Simulation summary

PBEsol run on Ga3Al4P2As5 in R3m, neutral interstitial Ga (Ga_i), 56-atom cell, from the pure elements (remark: doubtful) finished: E_f = 2.61 eV
PBEsol run on HfTa3Nb2N6 in P3m1, neutral Nb vacancy defect (VNb) (site 2 of 2), 48-atom cell, from the pure elements finished: E_f = 2.41 eV
MACE-MPA-0 (machine-learned potential) run on YZrSb in I4/mmm, neutral Zr vacancy defect (VZr), 30-atom cell, from the pure elements finished: E_f = 1.42 eV
AM05 run on IrRhCuSi in F-43m, neutral Ir vacancy defect (VIr), 32-atom cell, from the pure elements (remark: doubtful: it includes the strain energy of another functional's geometry) finished: E_f = 1.26 eV
LDA run on Zr6BI12 in R-3, neutral Zr vacancy defect (VZr), 38-atom cell, from the pure elements (remark: doubtful: it includes the strain energy of another functional's geometry) finished: E_f = 3.29 eV
PBEsol run on Sc2IrPtIn4 in Amm2, neutral In vacancy defect (VIn) (12-fold site), 24-atom cell, from the pure elements finished: E_f = 1.90 eV
r2SCAN run on MoPd2Ge3 in Pmc2_1, neutral Pd-on-Ge antisite (PdGe) (next to 2 Ge, 1 Mo and 5 Pd), 24-atom cell, from the pure elements finished: E_f = 1.44 eV
vdW-DF-C09 run on CoPdAu2In in P3m1, neutral In vacancy defect (VIn), 30-atom cell, from the pure elements (remark: doubtful: it includes the strain energy of another functional's geometry) finished: E_f = 2.68 eV
PBEsol run on CsRbPdS2 in Imm2, neutral interstitial Rb (Rb_i), 35-atom cell, from the pure elements finished: E_f = 1.76 eV
PBEsol run on FeBiO4 in Cmmm, neutral H interstitial defect (H_i), 24-atom cell, from the pure elements (remark: doubtful) finished: E_f = -1.37 eV
rev-vdW-DF2 run on Cd2Zn5Te7 in R3m, neutral Zn vacancy defect (VZn) (site 5 of 5), 42-atom cell, from the pure elements (remark: doubtful: it includes the strain energy of another functional's geometry) finished: E_f = 2.16 eV
LDA run on AgCuBiO4 in Imma, neutral interstitial Bi (Bi_i), 28-atom cell, from the pure elements (remark: doubtful: it includes the strain energy of another functional's geometry) finished: E_f = -3.30 eV